CaZnSn (space group P63/mmc) / r2SCAN / 450 nm reflectance 48 % / 550 nm reflectance 61 % / 633 nm reflectance 63 % / 650 nm reflectance 62 %
Cu2HfSi (space group Cmcm) / r2SCAN / 450 nm reflectance 50 % / 550 nm reflectance 51 % / 633 nm reflectance 54 % / 650 nm reflectance 54 %
Ta5Rh4Ir (space group #123) / r2SCAN / 450 nm reflectance 56 % / 550 nm reflectance 56 % / 633 nm reflectance 51 % / 650 nm reflectance 50 %
MgAgGa2 (space group #123) / r2SCAN / 450 nm reflectance 78 % / 550 nm reflectance 77 % / 633 nm reflectance 74 % / 650 nm reflectance 73 %
Sr2Ir3InGa4 (space group #115) / r2SCAN / 450 nm reflectance 57 % / 550 nm reflectance 56 % / 633 nm reflectance 58 % / 650 nm reflectance 59 %
La2AgAu (space group #31) / r2SCAN / 450 nm reflectance 46 % / 550 nm reflectance 55 % / 633 nm reflectance 62 % / 650 nm reflectance 62 %
Ba4SrIn5Sn (space group #187) / r2SCAN / 450 nm reflectance 50 % / 550 nm reflectance 53 % / 633 nm reflectance 56 % / 650 nm reflectance 56 %
Ba3Pt7Ag2 (space group #166) / r2SCAN / 450 nm reflectance 50 % / 550 nm reflectance 56 % / 633 nm reflectance 59 % / 650 nm reflectance 59 %
Y3Rh2Au (space group #123) / r2SCAN / 450 nm reflectance 34 % / 550 nm reflectance 43 % / 633 nm reflectance 56 % / 650 nm reflectance 58 %
MgPt2Zn2 (space group #12) / r2SCAN / 450 nm reflectance 48 % / 550 nm reflectance 54 % / 633 nm reflectance 63 % / 650 nm reflectance 65 %
Hf6PdIn2 (space group #189) / r2SCAN / 450 nm reflectance 51 % / 550 nm reflectance 52 % / 633 nm reflectance 51 % / 650 nm reflectance 51 %
Ca2Mg3Au2 (space group #12) / r2SCAN / 450 nm reflectance 70 % / 550 nm reflectance 73 % / 633 nm reflectance 74 % / 650 nm reflectance 74 %
alpha-Ti2Be17 / r2SCAN / 450 nm reflectance 48 % / 550 nm reflectance 50 % / 633 nm reflectance 52 % / 650 nm reflectance 53 %
Y5Ir4Pd (space group #123) / r2SCAN / 450 nm reflectance 31 % / 550 nm reflectance 51 % / 633 nm reflectance 65 % / 650 nm reflectance 66 %
MoPt2GeSi2 (space group #26) / r2SCAN / 450 nm reflectance 45 % / 550 nm reflectance 44 % / 633 nm reflectance 47 % / 650 nm reflectance 47 %
PtTe5 (space group #65) / r2SCAN+rVV10 / 450 nm reflectance 69 % / 550 nm reflectance 75 % / 633 nm reflectance 73 % / 650 nm reflectance 72 %
Rh5Zn2SiB2 (space group P4/mbm) / r2SCAN / 450 nm reflectance 46 % / 550 nm reflectance 48 % / 633 nm reflectance 50 % / 650 nm reflectance 51 %
Pd6CuAl5 (space group #71) / r2SCAN / 450 nm reflectance 31 % / 550 nm reflectance 57 % / 633 nm reflectance 76 % / 650 nm reflectance 80 %
PdSeS (space group C2/m) / r2SCAN / 450 nm reflectance 40 % / 550 nm reflectance 44 % / 633 nm reflectance 45 % / 650 nm reflectance 46 %
Pd8SbP2 (space group C2/m) / r2SCAN / 450 nm reflectance 44 % / 550 nm reflectance 53 % / 633 nm reflectance 60 % / 650 nm reflectance 60 %
Y3Pt12Sn (space group #123) / r2SCAN / 450 nm reflectance 65 % / 550 nm reflectance 57 % / 633 nm reflectance 52 % / 650 nm reflectance 52 %
La5SbTe4 (space group #139) / r2SCAN+rVV10 / 450 nm reflectance 22 % / 550 nm reflectance 21 % / 633 nm reflectance 22 % / 650 nm reflectance 22 %
VFe4Ga (space group #65) / r2SCAN / 450 nm reflectance 55 % / 550 nm reflectance 54 % / 633 nm reflectance 55 % / 650 nm reflectance 55 %
Hf2MnIr (space group P4/mmm) / r2SCAN / 450 nm reflectance 54 % / 550 nm reflectance 48 % / 633 nm reflectance 48 % / 650 nm reflectance 48 %